Computed values

According to r²SCAN, cubic AgCuYCa (space group F-43m, cubic) has a density of 5.516 g/cm³, a nearest-neighbor distance averaged over all atoms of 3.085 angstrom, a cell parameter a of 7.125 angstrom and an average of the 8 shortest interatomic distances from the Cu site of 3.085 angstrom.
At the PBEsol level, hexagonal Ga2Sc (space group P6/mmm, hexagonal) shows a density of 5.980 g/cm³, a nearest-neighbor distance averaged over all atoms of 2.625 angstrom, a cell parameter a of 4.266 angstrom, a unit cell dimension c of 3.249 angstrom and an average of the 3 shortest interatomic distances from the Ga site of 2.463 angstrom.
According to r²SCAN, BaMg4Ga2Al (space group P4/mmm) has a density of 3.321 g/cm³, a nearest-neighbor distance averaged over all atoms of 2.857 angstrom, a cell parameter a of 4.705 angstrom, a unit cell dimension c of 9.056 angstrom and an average of the 8 shortest interatomic distances from the Al site of 2.857 angstrom.
According to PBEsol, HfZr2Co3Ni3Ga3 (space group Imm2) has a density of 9.481 g/cm³, a nearest-neighbor distance averaged over all atoms of 2.588 angstrom, a cell parameter a of 4.239 angstrom, a length of lattice vector b of 12.72 angstrom, a unit cell dimension c of 5.995 angstrom and an average distance from Hf to its 8 nearest neighbors of 2.587 angstrom.
According to r²SCAN, monoclinic ScPS2 (space group C2/c, monoclinic) has a density of 2.918 g/cm³, a nearest-neighbor distance averaged over all atoms of 2.272 angstrom, a cell parameter a of 13.48 angstrom, a length of lattice vector b of 3.901 angstrom, a unit cell dimension c of 6.163 angstrom and a β (conventional cell) of 100.5 degrees.
At the r²SCAN level, Ti2Pt2GeC (space group R3m) shows a density of 9.892 g/cm³, a nearest-neighbor distance averaged over all atoms of 2.404 angstrom, a cell parameter a of 4.074 angstrom, a unit cell dimension c of 19.99 angstrom and an average of the 4 shortest interatomic distances from the C site of 2.474 angstrom.
According to r²SCAN, cubic IrPtTiMg (space group F-43m, cubic) has a density of 12.63 g/cm³, a nearest-neighbor distance averaged over all atoms of 2.697 angstrom, a cell parameter a of 6.229 angstrom and an average of the 8 shortest interatomic distances from the Ir site of 2.697 angstrom.
According to r²SCAN+D3(BJ), triclinic ordered SiSbTe1.5Se1.5 (space group P1, triclinic) has a density of 5.182 g/cm³, a nearest-neighbor distance averaged over all atoms of 2.480 angstrom, a cell parameter a of 6.925 angstrom, a length of lattice vector b of 6.952 angstrom, a unit cell dimension c of 8.052 angstrom and an avg. NN distance (Te) of 2.526 angstrom.
At the r²SCAN level, triclinic In2CuAgSeSTe2 (space group P1, triclinic) shows a density of 5.661 g/cm³, a nearest-neighbor distance averaged over all atoms of 2.485 angstrom, a cell parameter a of 6.082 angstrom, a length of lattice vector b of 6.102 angstrom, a unit cell dimension c of 7.412 angstrom and an average distance from Se to its 4 nearest neighbors of 2.617 angstrom.
According to r²SCAN, MgYAlSi2 (space group P3m1) has a density of 3.063 g/cm³, a nearest-neighbor distance averaged over all atoms of 2.656 angstrom, a cell parameter a of 4.236 angstrom, a unit cell dimension c of 6.852 angstrom and an average of the 7 shortest interatomic distances from the Si site of 2.758 angstrom.
At the r²SCAN level, CsGeSbI6 (space group P312) shows a density of 3.963 g/cm³, a nearest-neighbor distance averaged over all atoms of 3.112 angstrom, a cell parameter a of 7.718 angstrom, a unit cell dimension c of 8.844 angstrom and an average of the 2 shortest interatomic distances from the I site of 3.027 angstrom.
According to HSE06, cubic CdInF3 (space group Pm-3m, cubic) has a density of 5.338 g/cm³, a nearest-neighbor distance averaged over all atoms of 2.412 angstrom, a cell parameter a of 4.455 angstrom and an average of the 6 shortest interatomic distances from the Cd site of 2.227 angstrom.
According to r²SCAN, orthorhombic ordered NaIn0.5Ga0.5H2 (space group Amm2, orthorhombic) has a density of 3.016 g/cm³, a nearest-neighbor distance averaged over all atoms of 1.893 angstrom, a cell parameter a of 4.578 angstrom, a length of lattice vector b of 4.978 angstrom, a unit cell dimension c of 11.34 angstrom and an average of the 6 shortest interatomic distances from the Na site of 2.529 angstrom.
At the r²SCAN+D3(BJ) level, NbSn3S2Se6 (space group P3m1) shows a density of 5.702 g/cm³, a nearest-neighbor distance averaged over all atoms of 2.670 angstrom, a cell parameter a of 3.635 angstrom, a unit cell dimension c of 25.12 angstrom and an average of the 6 shortest interatomic distances from the Sn site of 2.689 angstrom.
According to r²SCAN, Ti6AuPd (space group Pm-3) has a density of 7.555 g/cm³, a nearest-neighbor distance averaged over all atoms of 2.592 angstrom, a cell parameter a of 5.063 angstrom and an average of the 12 shortest interatomic distances from the Au site of 2.835 angstrom.
According to r²SCAN, TaW2ReP4 (space group C2) has a density of 12.19 g/cm³, a nearest-neighbor distance averaged over all atoms of 2.445 angstrom, a cell parameter a of 7.179 angstrom, a length of lattice vector b of 5.629 angstrom, a unit cell dimension c of 6.498 angstrom and a β (conventional cell) of 117.0 degrees.
At the r²SCAN level, tetragonal AlIn2Ti3 (space group P4/mmm, tetragonal) shows a density of 6.163 g/cm³, a nearest-neighbor distance averaged over all atoms of 2.875 angstrom, a cell parameter a of 2.936 angstrom, a unit cell dimension c of 12.51 angstrom and an average of the 12 shortest interatomic distances from the Ti site of 2.941 angstrom.
According to r²SCAN, hexagonal Nb2AlB6 (space group P6/mmm, hexagonal) has a density of 5.726 g/cm³, a nearest-neighbor distance averaged over all atoms of 1.968 angstrom, a cell parameter a of 5.284 angstrom, a unit cell dimension c of 3.331 angstrom and an average of the 12 shortest interatomic distances from the Al site of 2.409 angstrom.
According to r²SCAN, cubic NbHfF6 (space group Fm-3m, cubic) (remark: doubtful: a missing or small moment may come from starting with too little spin, or none) has a density of 4.465 g/cm³, a nearest-neighbor distance averaged over all atoms of 2.038 angstrom, a cell parameter a of 8.307 angstrom and an average of the 6 shortest interatomic distances from the Nb site of 2.129 angstrom.
At the r²SCAN level, tetragonal Ag2BeGeSe4 (space group I-42m, tetragonal) shows a density of 5.523 g/cm³, a nearest-neighbor distance averaged over all atoms of 2.382 angstrom, a cell parameter a of 5.380 angstrom, a unit cell dimension c of 12.74 angstrom and an average distance from Ag to its 4 nearest neighbors of 2.640 angstrom.
At the r²SCAN level, hexagonal GaTi4C2P (space group P-6m2, hexagonal) shows a density of 4.998 g/cm³, a nearest-neighbor distance averaged over all atoms of 2.267 angstrom, a cell parameter a of 3.129 angstrom, a unit cell dimension c of 12.39 angstrom and an average of the 12 shortest interatomic distances from the Ga site of 2.975 angstrom.
At the r²SCAN level, rhombohedral Nb5Ti2 (space group R-3m, rhombohedral) shows a density of 7.501 g/cm³, a nearest-neighbor distance averaged over all atoms of 2.823 angstrom, a cell parameter a of 4.605 angstrom, a unit cell dimension c of 20.26 angstrom and an average of the 8 shortest interatomic distances from the Ti site of 2.836 angstrom.
At the r²SCAN level, orthorhombic MoFeTi (space group Imma, orthorhombic) shows a density of 7.694 g/cm³, a nearest-neighbor distance averaged over all atoms of 2.563 angstrom, a cell parameter a of 5.040 angstrom, a length of lattice vector b of 5.112 angstrom, a unit cell dimension c of 6.690 angstrom and an average of the 6 shortest interatomic distances from the Fe site of 2.487 angstrom.
According to r²SCAN, monoclinic PtPdTa10 (space group C2/m, monoclinic) has a density of 16.81 g/cm³, a nearest-neighbor distance averaged over all atoms of 2.791 angstrom, a cell parameter a of 9.272 angstrom, a length of lattice vector b of 6.662 angstrom, a unit cell dimension c of 7.140 angstrom and a β (conventional cell) of 108.9 degrees.
According to r²SCAN, orthorhombic WSO2 (space group Cmmm, orthorhombic) has a density of 5.637 g/cm³, a nearest-neighbor distance averaged over all atoms of 2.011 angstrom, a cell parameter a of 8.496 angstrom, a length of lattice vector b of 12.36 angstrom, a unit cell dimension c of 4.174 angstrom and an average distance from O to its 2 nearest neighbors of 1.960 angstrom.
According to r²SCAN, CaCd3O4 (space group Pm-3m) has a density of 6.952 g/cm³, a nearest-neighbor distance averaged over all atoms of 2.362 angstrom, a cell parameter a of 4.724 angstrom and an average of the 6 shortest interatomic distances from the Ca site of 2.362 angstrom.
According to r²SCAN, triclinic AgLi3Cs2Cl4I2 (space group P1, triclinic) has a density of 3.388 g/cm³, a nearest-neighbor distance averaged over all atoms of 2.591 angstrom, a cell parameter a of 6.057 angstrom, a length of lattice vector b of 7.680 angstrom, a unit cell dimension c of 8.711 angstrom and an average distance from Li to its 2 nearest neighbors of 2.275 angstrom.
At the r²SCAN level, PtAg (space group P63/mmc) shows a density of 15.69 g/cm³, a nearest-neighbor distance averaged over all atoms of 2.792 angstrom, a cell parameter a of 2.792 angstrom, a unit cell dimension c of 9.498 angstrom and an average of the 12 shortest interatomic distances from the Ag site of 2.831 angstrom.
According to r²SCAN+rVV10, trigonal MoZrSe3Te (space group P3m1, trigonal) has a density of 6.354 g/cm³, a nearest-neighbor distance averaged over all atoms of 2.649 angstrom, a cell parameter a of 3.517 angstrom, a unit cell dimension c of 13.46 angstrom and an average of the 6 shortest interatomic distances from the Zr site of 2.765 angstrom.
According to PBEsol, In5PN2Sb2 (space group C2/m) has a density of 7.276 g/cm³, a nearest-neighbor distance averaged over all atoms of 2.512 angstrom, a cell parameter a of 13.99 angstrom, a length of lattice vector b of 3.390 angstrom, a unit cell dimension c of 10.31 angstrom and a β (conventional cell) of 125.1 degrees.
According to PBEsol, tetragonal ZnAu5La (space group I-4m2, tetragonal) has a density of 14.87 g/cm³, a nearest-neighbor distance averaged over all atoms of 2.779 angstrom, a cell parameter a of 7.082 angstrom, a unit cell dimension c of 5.296 angstrom and an average of the 12 shortest interatomic distances from the La site of 3.212 angstrom.
According to HSE06, rhombohedral Au3Na2KSbP (space group R3m, rhombohedral) has a density of 6.738 g/cm³, a nearest-neighbor distance averaged over all atoms of 2.757 angstrom, a cell parameter a of 5.946 angstrom, a unit cell dimension c of 20.01 angstrom, an average distance from P to its 3 nearest neighbors of 2.400 angstrom and an average distance from Sb to its 3 nearest neighbors of 2.696 angstrom.